Simulation summary

Formula & Case & Functional & Remark & Result \\
\hline
an O vacancy in amorphous Ga-Zn oxide (Ga:Zn = 5:1) & 174-atom sample no. 3 & DD-PBE0 + transition-state theory with r2SCAN prefactors & a learned potential made the glass; not checked against measurements; corrected for the glass's own relaxation & activation energy of diffusion for the defect in the +2 charge state, 100–400 °C 1.61 eV; lg(D$_0$ / cm² s⁻¹), charge state +2, Arrhenius fit over 100–400 °C -0.8 \\
hydrogen interstitial (H_i) in amorphous Ga-Zn oxide with Ga:Zn = 1:1 & simulation cell of 162 atoms, sample ID 3 & HISS + transition-state theory with r2SCAN prefactors & a learned potential made the glass; the activation energy is too high, to judge by measurements & activation energy of diffusion for the defect in the +1 charge state, 100–400 °C 1.43 eV; lg(D$_0$ / cm² s⁻¹), charge state +1, Arrhenius fit over 100–400 °C -0.2 \\
V_O in a-In-Ga-Zn-O (In:Ga:Zn = 1:3:6) & simulation cell of 154 atoms, sample ID 2 & HSE06 (relaxed in HSE06) + transition-state theory with r2SCAN prefactors & a learned potential made the glass; not checked against measurements; corrected for the glass's own relaxation & activation energy of diffusion for the defect in the +2 charge state, 100–400 °C 1.82 eV; lg(D$_0$ / cm² s⁻¹), charge state +2, Arrhenius fit over 100–400 °C -0.6 \\
H interstitial in amorphous InGaZnO$_4$ & simulation cell of 168 atoms, sample ID 6 & HISS + transition-state theory with r2SCAN prefactors & a learned potential made the glass; the activation energy is too high, to judge by measurements & activation energy of diffusion for the defect in the +1 charge state, 100–400 °C 1.34 eV; lg(D$_0$ / cm² s⁻¹), charge state +1, Arrhenius fit over 100–400 °C -1.6 \\
H_i in a-In-Ga-Zn-O (In:Ga:Zn = 3:2:1) & simulation cell of 174 atoms, sample ID 3 & DD-PBE0 + transition-state theory with r2SCAN prefactors & a learned potential made the glass; the activation energy is too high, to judge by measurements & activation energy of diffusion for the defect in the +1 charge state, 100–400 °C 1.50 eV; lg(D$_0$ / cm² s⁻¹), charge state +1, Arrhenius fit over 100–400 °C 0.1 \\
an O vacancy in amorphous Ga-Zn oxide (Ga:Zn = 2:1) & 168-atom sample no. 6 & HISS + transition-state theory with r2SCAN prefactors & a learned potential made the glass; not checked against measurements; the highest saddle's energy is only estimated & activation energy of diffusion for the defect in the +2 charge state, 100–400 °C 1.43 eV; lg(D$_0$ / cm² s⁻¹), charge state +2, Arrhenius fit over 100–400 °C -1.1 \\
V_O in a-In-Ga-Zn-O (In:Ga:Zn = 1:2:1) & simulation cell of 171 atoms, sample ID 8 & HSE06 + transition-state theory with r2SCAN prefactors & a learned potential made the glass; not checked against measurements; the highest saddle's energy is only estimated; corrected for the glass's own relaxation & activation energy of diffusion for the defect in the +2 charge state, 100–400 °C 1.30 eV; lg(D$_0$ / cm² s⁻¹), charge state +2, Arrhenius fit over 100–400 °C -1.6 \\
hydrogen interstitial (H_i) in amorphous In-Ga oxide with In:Ga = 1:5 & simulation cell of 180 atoms, sample ID 1 & HISS + transition-state theory with r2SCAN prefactors & a learned potential made the glass; the activation energy is too high, to judge by measurements & activation energy of diffusion for the defect in the +1 charge state, 100–400 °C 1.42 eV; lg(D$_0$ / cm² s⁻¹), charge state +1, Arrhenius fit over 100–400 °C -1.5 \\
hydrogen interstitial (H_i) in amorphous In-Ga oxide with In:Ga = 2:1 & mean across samples & HSE06 (relaxed in HSE06) + transition-state theory with r2SCAN prefactors & a learned potential made the glass; the activation energy is too high, to judge by measurements & activation energy of diffusion for the defect in the +1 charge state, 100–400 °C 1.29 eV \\
H_i in a-In-Sn-Zn-O (In:Sn:Zn = 3:1:2) & simulation cell of 145 atoms, sample ID 1 & HSE06 (relaxed in HSE06) + transition-state theory with r2SCAN prefactors & a learned potential made the glass; the activation energy is too high, to judge by measurements & activation energy of diffusion for the defect in the +1 charge state, 100–400 °C 1.15 eV; lg(D$_0$ / cm² s⁻¹), charge state +1, Arrhenius fit over 100–400 °C -2.4 \\
hydrogen interstitial (H_i) in amorphous In-Zn oxide with In:Zn = 2:1 & simulation cell of 168 atoms, sample ID 1 & HISS + transition-state theory with r2SCAN prefactors & a learned potential made the glass; the activation energy is too high, to judge by measurements & activation energy of diffusion for the defect in the +1 charge state, 100–400 °C 1.46 eV; lg(D$_0$ / cm² s⁻¹), charge state +1, Arrhenius fit over 100–400 °C -0.1 \\
H_i in a-In-Ga-Zn-O (In:Ga:Zn = 2:1:3) & simulation cell of 162 atoms, sample ID 4 & DD-PBE0 + transition-state theory with r2SCAN prefactors & a learned potential made the glass; the activation energy is too high, to judge by measurements; the highest saddle's energy is only estimated & activation energy of diffusion for the defect in the +1 charge state, 100–400 °C 1.23 eV; lg(D$_0$ / cm² s⁻¹), charge state +1, Arrhenius fit over 100–400 °C -1.3 \\
V_O in a-In-Ga-Zn-O (In:Ga:Zn = 4:2:3) & simulation cell of 168 atoms, sample ID 6 & HSE06 + transition-state theory with r2SCAN prefactors & a learned potential made the glass; not checked against measurements; corrected for the glass's own relaxation & activation energy of diffusion for the defect in the +2 charge state, 100–400 °C 1.23 eV; lg(D$_0$ / cm² s⁻¹), charge state +2, Arrhenius fit over 100–400 °C -0.9 \\
V_O defect in amorphous Ga$_2$O$_3$ & simulation cell of 180 atoms, sample ID 2 & r2SCAN + transition-state theory & a learned potential made the glass; not checked against measurements & activation energy of diffusion for the defect in the +2 charge state, 100–400 °C 1.82 eV; lg(D$_0$ / cm² s⁻¹), charge state +2, Arrhenius fit over 100–400 °C -1.6 \\
hydrogen interstitial (H_i) in amorphous In-Zn oxide with In:Zn = 1:5 & mean across samples & r2SCAN + transition-state theory & a learned potential made the glass; the activation energy is too high, to judge by measurements & activation energy of diffusion for the defect in the +1 charge state, 100–400 °C 1.09 eV \\
H_i in a-In-Ga-Zn-O (In:Ga:Zn = 2:1:1) & simulation cell of 171 atoms, sample ID 3 & HSE06 (relaxed in HSE06) + transition-state theory with r2SCAN prefactors & a learned potential made the glass; the activation energy is too high, to judge by measurements & activation energy of diffusion for the defect in the +1 charge state, 100–400 °C 1.46 eV; lg(D$_0$ / cm² s⁻¹), charge state +1, Arrhenius fit over 100–400 °C 0.0 \\